DFT results

Within ωB97X-D3(BJ), gaseous RhH(C2H4)(acac)Br (acac: acetylacetonate) is found to have a μ of 6.05 D.
a ligand-exchange intermediate for RhF<sub>6</sub>(g) + SiH<sub>2</sub>I<sub>2</sub>(g) → RhF<sub>5</sub>I(g) + SiH<sub>2</sub>FI(g) (multiplicity 4, sole reacting bonds old Rh-F and new Si-F) was studied in PBE0-D3(BJ)//ωB97X-D3(BJ) (remark: not checked against measurements), where its H − H(separated reactants) at 298 K equals -244.9 kJ/mol.